Computed values

Task: estimate the rVV10 result for I substituting for Te (next to 3 Pd) in HfPdTe4 (P-3m1) (1 in 16).
Answer: density of states N(E) averaged over approximately E_F ± 0.4 eV 0.526 states/eV per atom

Task: estimate the HSE06 result for In incorporated on the Ga sublattice (InGa) in GaNi2La2 (C2/c, #15) (on 1 of 6 sublattice sites).
Answer: density of states N(E) averaged over approximately E_F ± 0.4 eV 0.528 states/eV per atom